First-principles data

At the harmonic transition-state theory on RPBE//rev-vdW-DF2 level, the elementary step CH₃C(CH₃)NH* + * → CH₃C(CH₃)N* + H* on Ni₂Al₃(101̄1) with Al termination (remark: the surface itself rearranges) shows a log10 k_fwd (s⁻¹) at 200 °C of -2.0, a log10 k_fwd (s⁻¹) at 300 °C of 0.8, a log10 k_fwd (s⁻¹) at 400 °C of 2.7, a log10 k_b (s⁻¹ per site, unit coverages) at 300 °C of -0.8 and a common logarithm of the reaction probability per molecule striking the surface from the gas at 300 °C of -6.3.
According to harmonic transition-state theory on optB88-vdW//rev-vdW-DF2, the reaction Ir(MeCp)(chd)* → Ir(cyclo[CH2CHCHCHCHCH])(MeCp)* + H* on Ir(211) precovered with 5.5 H per nm² (1.82 nm² cell, chd: 1,3-cyclohexadiene) (remark: the same calculation in rev-vdW-DF2 missed its lab check on clean surfaces' barriers; an adsorbate's ring lies on the surface, and has nearly left its metal; may be too fast, as any rise to the separated fragments isn't counted) has a log10 k_fwd (s⁻¹) at 200 °C of 7.5, a log10 k_fwd (s⁻¹) at 300 °C of 8.5 and a log10 k_fwd (s⁻¹) at 400 °C of 9.1.
At the harmonic transition-state theory on rev-vdW-DF2 level, the reaction MoCl5* → MoCl4* + Cl* on Mo(110) precovered with 10.7 Si per nm² (1.12 nm² cell) (remark: this method missed its lab check on clean surfaces' barriers; an adsorbed state may be short-lived; it may split as it lands; no saddle, as the path falls straight to the products; may be too fast, as any rise to the separated fragments isn't counted) shows a log10 k_fwd (s⁻¹) at 200 °C of 10.1, a log10 k_fwd (s⁻¹) at 300 °C of 10.5 and a log10 k_fwd (s⁻¹) at 400 °C of 10.8.
At the harmonic transition-state theory on optB88-vdW//rev-vdW-DF2 level, the reaction NH₃* + F* → NH₂* + HF* on the Rh(100) surface (remark: the same calculation in rev-vdW-DF2 missed its lab check on barriers; a lower minimum lies just before the saddle) shows a log10 of the forward reaction rate per site in s⁻¹ at unit coverages and 200 °C of 5.8, a log10 of the forward reaction rate per site in s⁻¹ at unit coverages and 300 °C of 6.8 and a log10 of the forward reaction rate per site in s⁻¹ at unit coverages and 400 °C of 7.5.
According to harmonic transition-state theory on optB88-vdW//rev-vdW-DF2, the reaction Ti(N(CH3)2)3(Cp)* → Ti(N(CH3)2)2(Cp)* + N(CH3)2* on N/Ti-terminated TiN(100) (remark: the same calculation in rev-vdW-DF2 missed its lab check on barriers) has a log10 k_fwd (s⁻¹) at 200 °C of -0.3, a log10 k_fwd (s⁻¹) at 300 °C of 2.0 and a log10 k_fwd (s⁻¹) at 400 °C of 3.6.
According to harmonic transition-state theory on r2SCAN+rVV10//rev-vdW-DF2, the surface reaction Hf(NH)Cl₂(ads) → Hf(HCl)NCl(ads) on HfN(100) with Hf/N termination (remark: the same calculation in rev-vdW-DF2 missed its lab check on barriers) has a log10 k_fwd (s⁻¹) at 200 °C of -21.3, a log10 k_fwd (s⁻¹) at 300 °C of -15.2, a log10 k_fwd (s⁻¹) at 400 °C of -10.9 and a lg(k_rev/s⁻¹) at 300 °C of 10.6.
At the harmonic transition-state theory on r2SCAN+rVV10//rev-vdW-DF2 level, the reaction acac* → CH3CCHC(CH3)O* + O* on Co/Si-terminated CoSi2(110) (acac: acetylacetonate) (remark: the same calculation in rev-vdW-DF2 missed its lab check on barriers) shows a log10 k_fwd (s⁻¹) at 200 °C of 7.5, a log10 k_fwd (s⁻¹) at 300 °C of 8.5, a log10 k_fwd (s⁻¹) at 400 °C of 9.2 and a log10 k_b (s⁻¹ per site, unit coverages) at 300 °C of -4.3.
At the harmonic transition-state theory on rev-vdW-DF2 level, the reaction H2* → 2 H* on Ru/Si-terminated CsCl-type RuSi(110) precovered with 6.2 P per nm² (0.97 nm² cell) (remark: this method missed its lab check on clean surfaces' barriers) shows a log10 k_fwd (s⁻¹) at 200 °C of 3.3, a log10 k_fwd (s⁻¹) at 300 °C of 4.6, a log10 k_fwd (s⁻¹) at 400 °C of 5.5, a log10 k_b (s⁻¹ per site, unit coverages) at 300 °C of 6.9 and a common logarithm of the reaction probability per molecule striking the surface from the gas at 300 °C of -7.0.
At the harmonic transition-state theory on rev-vdW-DF2 level, the reaction iPr-dad* → CH3CH(CH3)NCHCH* + CH3CH(CH3)N* on Al-terminated NiAl(100) (iPr-dad: 1,4-diisopropyl-1,4-diazabutadiene) (remark: this method missed its lab check on barriers) shows a log10 k_fwd (s⁻¹) at 200 °C of 7.0, a log10 k_fwd (s⁻¹) at 300 °C of 8.1, a log10 k_fwd (s⁻¹) at 400 °C of 8.9, a log10 k_b (s⁻¹ per site, unit coverages) at 300 °C of 0.2 and a common logarithm of the reaction probability per molecule striking the surface from the gas at 300 °C of 0.0.
According to harmonic transition-state theory on optB88-vdW//rev-vdW-DF2, Ru(CO)₅(ads) → Ru(CO)₄(ads) + CO(ads) on the Al-terminated (100) surface of RuAl at a C₂H₅ precoverage of 5.0 nm⁻² (slab cell with a surface area of 1.61 nm²) (remark: the same calculation in rev-vdW-DF2 missed its lab check on clean surfaces' barriers; may be too fast, as any rise to the separated fragments isn't counted) has a log10 k_fwd (s⁻¹) at 200 °C of 0.3, a log10 k_fwd (s⁻¹) at 300 °C of 2.5, a log10 k_fwd (s⁻¹) at 400 °C of 4.1 and a log10 γ (reaction probability per gas-phase collision with the surface, no blocking by the layer, 300 °C) of -11.9.
At the harmonic transition-state theory on r2SCAN+rVV10//rev-vdW-DF2 level, the reaction Co(Me-amd)2* → Co(Me-amd)* + Me-amd* on Co/Si-terminated CoSi(100) precovered with 6.4 Cl per nm² (1.56 nm² cell, Me-amd: N,N'-dimethylacetamidinate) (remark: the same calculation in rev-vdW-DF2 missed its lab check on clean surfaces' barriers; the energy of spin polarization is rev-vdW-DF2's; the barrier may be far too high, as the path may not begin at the reactant's lowest pose; no saddle, and the path may rise further; the slab's lower magnetic state isn't used; may be too fast, as any rise to the separated fragments isn't counted; may be bound too weakly, as this method favours another spin; DFT didn't follow the whole path) shows a log10 k_fwd (s⁻¹) at 200 °C of 6.9, a log10 k_fwd (s⁻¹) at 300 °C of 8.0 and a log10 k_fwd (s⁻¹) at 400 °C of 8.8.
According to harmonic transition-state theory on r2SCAN+rVV10//rev-vdW-DF2, the reaction RuCp(CO)2* → Ru(CO)2* + (Cp)* on Ru(10-15) (remark: the same calculation in rev-vdW-DF2 missed its lab check on barriers; an adsorbate's ring lies on the surface, and has nearly left its metal) has a log10 k_fwd (s⁻¹) at 200 °C of 8.2, a log10 k_fwd (s⁻¹) at 300 °C of 8.9 and a log10 k_fwd (s⁻¹) at 400 °C of 9.5.
At the harmonic transition-state theory on optB88-vdW//rev-vdW-DF2 level, the reaction Ni(CO)4* → Ni(CO)3* + CO* on Ni/Si-terminated NiSi(111) precovered with 3.5 CH3 per nm² (1.16 nm² cell) (remark: the same calculation in rev-vdW-DF2 missed its lab check on clean surfaces' barriers; the layer rearranges into a higher form than its reference, and a lower one may exist; may be too fast, as any rise to the separated fragments isn't counted) shows a log10 k_fwd (s⁻¹) at 200 °C of 5.9, a log10 k_fwd (s⁻¹) at 300 °C of 6.9, a log10 k_fwd (s⁻¹) at 400 °C of 7.5 and a log10 γ (reaction probability per gas-phase collision with the surface, no blocking by the layer, 300 °C) of -5.0.
According to harmonic transition-state theory on r2SCAN+rVV10//rev-vdW-DF2, the reaction Ti(N(CH3)2)2Cl2* → Ti(CH3NCH2)(N(CH3)2)Cl2* + H* on Al-terminated Al3Ti(110) precovered with 7.1 CH3 per nm² (slab cell with a surface area of 1.4 nm²) (remark: the same calculation in rev-vdW-DF2 missed its lab check on clean surfaces' barriers; an adsorbed state may be short-lived; the layer has a lower arrangement that the search missed; the program warned about an electronic state; the search may have missed a lower arrangement of the layer; the layer is metastable; may be too fast, as any rise to the separated fragments isn't counted) has a log10 k_fwd (s⁻¹) at 200 °C of -7.2, a log10 k_fwd (s⁻¹) at 300 °C of -3.8 and a log10 k_fwd (s⁻¹) at 400 °C of -1.5.
According to harmonic transition-state theory on optB88-vdW//rev-vdW-DF2, the reaction H2O* + O* → 2 OH* on Si/Ti-terminated C54-TiSi2(131) (axes a < b < c) (remark: the same calculation in rev-vdW-DF2 missed its lab check on barriers) has a log10 of the forward reaction rate per site in s⁻¹ at unit coverages and 200 °C of 8.2, a log10 of the forward reaction rate per site in s⁻¹ at unit coverages and 300 °C of 8.9, a log10 of the forward reaction rate per site in s⁻¹ at unit coverages and 400 °C of 9.4 and a log10 k_b (s⁻¹ per site, unit coverages) at 300 °C of 6.4.
At the harmonic transition-state theory on RPBE//rev-vdW-DF2 level, the reaction Al(C2H5)F* → AlF* + C2H5* on Al-terminated D023-ZrAl3(110) shows a log10 k_fwd (s⁻¹) at 200 °C of 7.5, a log10 k_fwd (s⁻¹) at 300 °C of 8.4, a log10 k_fwd (s⁻¹) at 400 °C of 9.1 and a log10 k_b (s⁻¹ per site, unit coverages) at 300 °C of 11.3.
At the harmonic transition-state theory on RPBE//rev-vdW-DF2 level, HCHO* dissociation to CH₂* + O* over Si-terminated HfSi(210) (lattice constants b < c < a) shows a log10 k_fwd (s⁻¹) at 200 °C of 4.3, a log10 k_fwd (s⁻¹) at 300 °C of 5.9, a log10 k_fwd (s⁻¹) at 400 °C of 7.1, a log10 k_b (s⁻¹ per site, unit coverages) at 300 °C of -6.8 and a common logarithm of the reaction probability per molecule striking the surface from the gas at 300 °C of -1.3.
According to harmonic transition-state theory on RPBE//rev-vdW-DF2, the reaction Si2H6* → 2 SiH3* on Si-terminated NiSi2(111) precovered with 1.7 PF3 per nm² (1.15 nm² cell) (remark: only an estimate, as no saddle converged; the reactant is unbound in this method, so this means little) has a log10 k_fwd (s⁻¹) at 200 °C of 1.0, a log10 k_fwd (s⁻¹) at 300 °C of 2.8 and a log10 k_fwd (s⁻¹) at 400 °C of 4.1.
At the harmonic transition-state theory on RPBE//rev-vdW-DF2 level, Al(N(CH₃)₂)2* + CuI* → Al(N(CH₃)₂)2I* + Cu* on the Al/Cu-terminated (101) surface of θ-CuAl₂ (remark: the surface itself rearranges) shows a log10 of the forward reaction rate per site in s⁻¹ at unit coverages and 200 °C of 10.5, a log10 of the forward reaction rate per site in s⁻¹ at unit coverages and 300 °C of 10.8, a log10 of the forward reaction rate per site in s⁻¹ at unit coverages and 400 °C of 11.0 and a log10 k_b (s⁻¹ per site, unit coverages) at 300 °C of 9.4.
According to harmonic transition-state theory on rev-vdW-DF2, bond scission in SiH₃OCH₃* to give CH₃O* and SiH₃* on ZrSi₂(021) with Si termination (axis convention c < a < b) (remark: this method missed its lab check on barriers) has a log10 k_fwd (s⁻¹) at 200 °C of 11.3, a log10 k_fwd (s⁻¹) at 300 °C of 11.7, a log10 k_fwd (s⁻¹) at 400 °C of 11.9, a log10 k_b (s⁻¹ per site, unit coverages) at 300 °C of -0.3 and a common logarithm of the reaction probability per molecule striking the surface from the gas at 300 °C of -0.1.
According to harmonic transition-state theory on rev-vdW-DF2, Rh(PF₃)₂* → Rh(PF₃)* + PF₃* over RhSi(011) in the MnP structure type (b < a < c), Si-terminated, carrying 12.6 Si/nm² (slab cell with a surface area of 1.58 nm²) (remark: this method missed its lab check on clean surfaces' barriers; the barrier may be too high, as the path starts above the reactants' lowest state; the search may have missed a lower arrangement of the layer) has a log10 k_fwd (s⁻¹) at 200 °C of 6.6, a log10 k_fwd (s⁻¹) at 300 °C of 7.7, a log10 k_fwd (s⁻¹) at 400 °C of 8.5 and a log10 k_b (s⁻¹ per site, unit coverages) at 300 °C of 6.6.
According to harmonic transition-state theory on RPBE//rev-vdW-DF2, the reaction Si(CH3)3(OC(CF3)(CHC(CF3)(O)))* → Si(CH3)2(OC(CF3)(CHC(CF3)(O)))* + CH3* on Cu(111) (remark: the reactant is unbound in this method, so this means little) has a log10 k_fwd (s⁻¹) at 200 °C of -9.0, a log10 k_fwd (s⁻¹) at 300 °C of -5.1 and a log10 k_fwd (s⁻¹) at 400 °C of -2.5.
At the harmonic transition-state theory on rev-vdW-DF2 level, the reaction Ti(CH3)(Cp)* → Ti(CH3)* + (Cp)* on Si/Ti-terminated Ti5Si3(0001) (remark: this method missed its lab check on barriers; the program warned about an electronic state; the saddle has no imaginary mode on a rigid slab) shows a log10 k_fwd (s⁻¹) at 200 °C of 5.8, a log10 k_fwd (s⁻¹) at 300 °C of 7.1, a log10 k_fwd (s⁻¹) at 400 °C of 8.0 and a log10 k_b (s⁻¹ per site, unit coverages) at 300 °C of 8.9.
At the harmonic transition-state theory on RPBE//rev-vdW-DF2 level, the reaction Co(iPr-amd)* + O* → Co* + CH3CH(CH3)NC(CH3)(O)NCH(CH3)CH3* on Co(0001) (iPr-amd: N,N'-diisopropylacetamidinate) (remark: the path's real top is probably higher; only an estimate, as no saddle converged) shows a log10 of the forward reaction rate per site in s⁻¹ at unit coverages and 200 °C of -12.9, a log10 of the forward reaction rate per site in s⁻¹ at unit coverages and 300 °C of -8.6, a log10 of the forward reaction rate per site in s⁻¹ at unit coverages and 400 °C of -5.6 and a log10 k_b (s⁻¹ per site, unit coverages) at 300 °C of 8.0.
At the harmonic transition-state theory on RPBE//rev-vdW-DF2 level, the reaction Mo(N(CH3)2)4* → Mo(CH3NCH2)(N(CH3)2)3* + H* on Si-terminated tetragonal MoSi2(112) precovered with 3.6 N(CH3)2 per nm² (1.65 nm² cell) (remark: may be too fast, as any rise to the separated fragments isn't counted; the reactant is unbound in this method, so this means little) shows a log10 k_fwd (s⁻¹) at 200 °C of -7.0, a log10 k_fwd (s⁻¹) at 300 °C of -3.6 and a log10 k_fwd (s⁻¹) at 400 °C of -1.1.
At the harmonic transition-state theory on RPBE//rev-vdW-DF2 level, bond cleavage in Ta(CH₃O)₅(NH₂)* yielding Ta(CH₃O)₅(NH)* + H* on ε-TaN(101̄1) terminated by N atoms shows a log10 k_fwd (s⁻¹) at 200 °C of 1.4, a log10 k_fwd (s⁻¹) at 300 °C of 3.4, a log10 k_fwd (s⁻¹) at 400 °C of 4.9 and a log10 k_b (s⁻¹ per site, unit coverages) at 300 °C of -14.3.
According to harmonic transition-state theory on r2SCAN+rVV10//rev-vdW-DF2, the reaction Rh(acac)3* → Rh(CH3C(O)CC(CH3)O)(acac)2* + H* on Al/Rh-terminated RhAl(110) (acac: acetylacetonate) (remark: the same calculation in rev-vdW-DF2 missed its lab check on barriers; the barrier may be far too high, as the path may not begin at the reactant's lowest pose) has a log10 k_fwd (s⁻¹) at 200 °C of 0.8, a log10 k_fwd (s⁻¹) at 300 °C of 3.0, a log10 k_fwd (s⁻¹) at 400 °C of 4.6 and a common logarithm of the reaction probability per molecule striking the surface from the gas at 300 °C of -1.4.
At the harmonic transition-state theory on r2SCAN+rVV10//rev-vdW-DF2 level, the reaction Pt(CH2CHCH2)2* → Pt(CH2CHCH2)(CH2CHCH)* + H* on Si-terminated PtSi(011) (axes b < a < c) precovered with 2.5 H per nm² (1.58 nm² cell) (remark: the same calculation in rev-vdW-DF2 missed its lab check on clean surfaces' barriers; the barrier may be too low, as DFT didn't follow the whole path; may be too fast, as any rise to the separated fragments isn't counted) shows a log10 k_fwd (s⁻¹) at 200 °C of 4.3, a log10 k_fwd (s⁻¹) at 300 °C of 5.8, a log10 k_fwd (s⁻¹) at 400 °C of 6.9 and a log10 γ (reaction probability per gas-phase collision with the surface, no blocking by the layer, 300 °C) of 0.0.
At the harmonic transition-state theory on RPBE//rev-vdW-DF2 level, the reaction iPr-amd* → CH3CH(CH3)NCCH3* + CH3CH(CH3)N* on Al/Cu-terminated η2-CuAl(001) (axes b < c < a) (iPr-amd: N,N'-diisopropylacetamidinate) shows a log10 k_fwd (s⁻¹) at 200 °C of -1.9, a log10 k_fwd (s⁻¹) at 300 °C of 0.6, a log10 k_fwd (s⁻¹) at 400 °C of 2.3 and a log10 k_b (s⁻¹ per site, unit coverages) at 300 °C of 0.3.
According to harmonic transition-state theory on optB88-vdW//rev-vdW-DF2, the dissociation of SiCl₄* into SiCl₃* and Cl* on the Si-terminated NbSi₂(101̄2) surface precovered with 13.7 Si atoms/nm² (slab cell with a surface area of 1.53 nm²) (remark: the same calculation in rev-vdW-DF2 missed its lab check on clean surfaces' barriers; the layer has a lower arrangement that the search missed; may be too fast, as any rise to the separated fragments isn't counted) has a log10 k_fwd (s⁻¹) at 200 °C of 8.6, a log10 k_fwd (s⁻¹) at 300 °C of 9.3, a log10 k_fwd (s⁻¹) at 400 °C of 9.7 and a common logarithm of the reaction probability per molecule striking the surface from the gas at 300 °C of -1.7.